DFT results

- wurtzite AlN with B on 4.17% of the cation sites, stress-free, one quasi-random Al46B2N48 cell, single domain: r²SCAN (remark: the same calculation in r2SCAN+rVV10 missed its lab check) d33 4.7 pm/V, d31 -1.9 pm/V, d15 -2.0 pm/V, effective piezoelectric coefficient d33,f of a clamped film along c 3.63 pm/V
- polar orthorhombic (Pca21) Hf0.75Zr0.25O2 with uncompensated vacancies on 1.56% of the O sites, stress-free, one quasi-random Hf24Zr8O63 cell, single domain, axis 1 the long one and 3 along the polarization as counted from fluorite: LDA (remark: not checked against measurements) d33 -3.5 pm/V, d31 -0.9 pm/V, d32 -2.0 pm/V, d15 -1.6 pm/V, d24 7.8 pm/V, effective piezoelectric coefficient d33,f of a clamped film along c -4.56 pm/V
- wurtzite-type Al0.75Sc0.25N containing 8.33 at.% substitutional phosphorus on an anion basis, fully relaxed, single Al36Sc12P4N44 SQS, single domain: r2SCAN+rVV10 (remark: this method missed its lab check) d33 12.8 pm/V, d31 -4.4 pm/V, d15 -2.2 pm/V, effective piezoelectric coefficient d33,f of a clamped film along c 8.81 pm/V
- Sc-substituted polar orthorhombic HfO2 with Sc on 12.5% of cation sites and 3.12% of the O sites vacant to compensate it, stress-free, one Hf28Sc4O62 SQS, monodomain, 1 = long axis, 3 = polarization direction with fluorite as the nonpolar reference: r2SCAN+rVV10 (remark: not checked against measurements) d33 -1.5 pm/V, d31 -1.1 pm/V, d32 -1.6 pm/V, d15 -0.9 pm/V, d24 7.4 pm/V, effective piezoelectric coefficient d33,f of a clamped film along c -2.42 pm/V
- wurtzite Al0.75Sc0.25N with 4.17% Be on the cation sublattice and 4.17% O on the anion sublattice, fully relaxed, single Al34Sc12Be2N46O2 SQS, single domain: LDA (remark: the same calculation in r2SCAN+rVV10 missed its lab check) d33 20.7 pm/V, d31 -7.5 pm/V, d15 -2.6 pm/V, effective piezoelectric coefficient d33,f of a clamped film along c 11.67 pm/V
- polar orthorhombic (Pca2_1) HfO2, Al on 6.25% of cation sites, Si on 3.12% of cation sites, compensating O vacancies on 1.56% of O sites, stress-free, one Hf29Al2SiO63 SQS, monodomain, 1 = long axis, 3 = polarization direction with fluorite as the nonpolar reference: LDA (remark: not checked against measurements; uncertain, as one strain is very soft) d33 -2.1 pm/V, d31 -1.8 pm/V, d32 -3.7 pm/V, d15 -9.4 pm/V, d24 13.0 pm/V
- Sm-substituted polar orthorhombic HfO2 with Sm on 12.5% of cation sites and 3.12% of the O sites vacant to compensate it, stress-free, one Hf28Sm4O62 SQS, monodomain, 1 = long axis, 3 = polarization direction with fluorite as the nonpolar reference: HSE06 (remark: not checked against measurements) d33 -1.1 pm/V, d31 -1.1 pm/V, d32 -2.0 pm/V, d15 0.4 pm/V, d24 7.0 pm/V, effective piezoelectric coefficient d33,f of a clamped film along c -2.05 pm/V
- wurtzite GaN co-doped with Zn (16.7% of cation sites) and Zr (16.7% of cation sites), fully relaxed, single Ga32Zn8Zr8N48 SQS, single domain: GGA-PBEsol (remark: the same calculation in r2SCAN+rVV10 missed its lab check) d33 11.0 pm/V, d31 -4.3 pm/V, d15 -3.9 pm/V, effective piezoelectric coefficient d33,f of a clamped film along c 7.24 pm/V